{"compound": "HfAl2 intermetallic", "space_group": "#227", "method": "PBEsol", "lowest optical phonon frequency at Γ (imaginary shown as negative) [1/cm]": 113.6}
{"compound": "platinum monosulfide (PtS)", "space_group": "#131", "system": "+1% equibiaxial strain in (001)", "method": "optB88-vdW", "lowest optical phonon frequency at Γ (imaginary shown as negative) [1/cm]": 99.75}
{"compound": "ZrSi3C4", "space_group": "#156", "method": "GFN1-xTB (tight binding)", "lowest optical phonon frequency at Γ (imaginary shown as negative) [1/cm]": 63.98}
{"compound": "LiNbO2", "space_group": "P63/mmc", "system": "+3% biaxial strain in the (0001) plane, other dimensions held", "method": "PBEsol", "lowest optical phonon frequency at Γ (imaginary shown as negative) [1/cm]": 61.73}
{"compound": "titanium tungsten aluminum carbide Ti3W3Al2C4", "space_group": "#156", "method": "MACE-MPA-0 (machine-learned potential)", "lowest optical phonon frequency at Γ (imaginary shown as negative) [1/cm]": 55.83}
{"compound": "Nd2Au2GaBi intermetallic", "space_group": "#187", "method": "PET-OMat-S (machine-learned potential)", "lowest optical phonon frequency at Γ (imaginary shown as negative) [1/cm]": -74.56}
{"compound": "BAlAsSb", "space_group": "#156", "method": "PBE", "lowest optical phonon frequency at Γ (imaginary shown as negative) [1/cm]": 71.05}
{"compound": "GeSnS2Se2", "system": "2D sheet, +1.2% in-plane biaxial strain", "method": "PET-OMAD-S (machine-learned potential)", "lowest optical phonon frequency at Γ (imaginary shown as negative) [1/cm]": 73.15}